{"formula": "cubic Y₂O₃", "case": "Si_Y-V_Y associate, charge -1, spin 1/2, on the Y site with 6 O at a mean 2.28 Å and the Y site with 6 O at a mean 2.28 Å, about C1 symmetry, nucleus: O with 4 Y at 2.21 to 2.33 Å, 2.78 Å from the atom with the most spin", "xc": "DD-PBE0 on HSE06 geometries", "remark": "this charge is never the stable one", "isotropic ¹⁷O hyperfine coupling a [MHz]": -10.7, "axial ¹⁷O hyperfine coupling b (A∥ = a + 2b) [MHz]": -6.67, "quadrupole coupling eQVzz/h of ¹⁷O [MHz]": 0.73, "net spin on the atom (in its Voronoi cell) [electrons]": 0.035}
{"formula": "bare (0001)-oriented ruthenium surface", "case": "surface Ru atom (bonded to 9 Ru, and to Cl and Hf of the adsorbate; level with the adsorbate-free surface's top heavy atom) beside intact adsorbed HfCp2Cl2, at a coverage of 0.99/nm²", "xc": "PBEsol ΔSCF on r²SCAN+rVV10 geometries", "remark": "its lab check passed, but had no case like this; partly dissociated, with a bond stretched by over 18%", "core-level Ru 3d5/2 binding energy (from the Fermi level, calibrated to one measured line) [eV]": 279.82, "core-level Ru 3d5/2 binding-energy shift (relative to the substrate's own line) [eV]": -0.17}